stepped Ru(10$\bar{1}$5) with one Ru atom at a depth of 2.3 Å replaced by W by r²SCAN+rVV10 on rescaled rev-vdW-DF2 geometries (remark: the same calculation in rev-vdW-DF2 missed its lab check on pure metals) -> W-for-Ru substitution energy vs. solid tungsten and ruthenium -0.59 eV, impurity segregation energy, E(this site) − E(same site type 3.9 Å deep) -0.28 eV
Al_Ni in a-Ni$_{50}$Zr$_{50}$, unweighted average over sites by r2SCAN (remark: not checked against measurements; a learned potential made the glass; only 2 sites gave a value) -> substitutional energy with respect to bulk aluminum and bulk nickel 0.42 eV